| compound | symmetry | theory | remark | result |
|---|---|---|---|---|
| IrGe (001) (Pnma)/Bi2SiO5 (100) (Cmc21) Schottky contact | - | r²SCAN+rVV10 with HSE06 band edges | this method failed a lab check: a barrier's change between two metals on one substrate | barrier height ΦBn 1.40 eV; barrier height ΦBp 2.34 eV |
| P6/mmm CoSn(10-10) on I-42d AgGaSe2(110), fit 2 | - | r²SCAN+rVV10 with HSE06 band edges | this method failed a lab check: a barrier's change between two metals on one substrate | barrier height ΦBn 0.367 eV; barrier height ΦBp 1.02 eV |
| InSe (0001) (P-6m2) on GaS (0001) (P63/mmc) | - | r²SCAN+rVV10 | - | work per unit area to separate the interface into two free surfaces 0.199 J/m2; minimum atom–atom distance between film and substrate 3.59 Å; interface dipole Δ 0.0711 eV |
| CaNi4O8 | R-3m, no. 166 | r²SCAN+U | - | maximum local moment m_max 1.68 μ_B; μ_0M_s 0.00 T; min(E_non-FM) − EFM -3 meV per magnetic atom |
| In0.4375Ga0.5625As/In0.4375Al0.5625As0.375P0.625 on In0.4375Al0.5625As0.375P0.625(001) | - | HSE06 with spin–orbit coupling | - | band offset CBM(In0.4375Al0.5625As0.375P0.625) − CBM(In0.4375Ga0.5625As) 0.578 eV; band offset VBM(In0.4375Ga0.5625As) − VBM(In0.4375Al0.5625As0.375P0.625) 0.670 eV; calculated band gap Eg of In0.4375Ga0.5625As 0.762 eV; calculated band gap Eg of In0.4375Al0.5625As0.375P0.625 2.01 eV |
| In0.875Ga0.125As/In0.8125Al0.1875As0.125P0.875 on In0.875Al0.125As(001) | - | HSE06 with spin–orbit coupling | - | band offset CBM(In0.8125Al0.1875As0.125P0.875) − CBM(In0.875Ga0.125As) 0.640 eV; band offset VBM(In0.875Ga0.125As) − VBM(In0.8125Al0.1875As0.125P0.875) 0.288 eV; calculated band gap Eg of In0.875Ga0.125As 0.338 eV; calculated band gap Eg of In0.8125Al0.1875As0.125P0.875 1.27 eV |
| film of In on AlSb (001) | - | DFT-r2SCAN | - | γ_int 0.331 J/m2 |
| TaB (001) (Cmcm) on CaO (100) (Fm-3m) | - | r²SCAN+rVV10 | - | minimum atom–atom distance between film and substrate 1.98 Å; interface dipole Δ 2.71 eV |
| P-3m1 La2O2Se(0001) on Ia-3 Gd2O3(110) | - | r²SCAN+rVV10 | - | work per unit area to separate the interface into two free surfaces 1.30 J/m2; minimum atom–atom distance between film and substrate 2.19 Å; interface dipole Δ 0.607 eV |
| P63/mmc Os(10-11) on Fd-3m MgAl2O4(111) | - | r²SCAN+rVV10 | - | minimum atom–atom distance between film and substrate 2.16 Å; interface dipole Δ 3.96 eV |
| LaOCl on ZrSe3 | - | r²SCAN+rVV10 with HSE06 band edges | - | band offset CBM(LaOCl) − CBM(ZrSe3) 2.42 eV |
| MgBr2 on MgPSe3 | - | HSE06 with r²SCAN's spin-orbit shift | - | calculated band gap Eg of MgPSe3 3.04 eV; calculated band gap Eg of MgBr2 5.90 eV |
| SnSe (100) (Pnma)/YVO4 (110) (I41/amd) | - | r²SCAN+rVV10 with HSE06 band edges | - | band offset VBM(SnSe) − VBM(YVO4) 3.88 eV; band offset CBM(SnSe) − CBM(YVO4) 0.407 eV |
| SrZnO2 (001) (Pnma) on SrCO3 (001) (Pnma) | - | r²SCAN+rVV10 | - | work per unit area to separate the interface into two free surfaces 0.928 J/m2; minimum atom–atom distance between film and substrate 2.34 Å; interface dipole Δ 1.55 eV |
| YSi (001) (Cmcm) on YScO3 (001) (Pnma) | - | r²SCAN+rVV10 | - | minimum atom–atom distance between film and substrate 1.84 Å; interface dipole Δ 0.429 eV |
| Ti6ZnIn | Pm-3, no. 200 | DFT-r2SCAN | - | modulus of elasticity in shear 69 GPa; Young's modulus 170 GPa |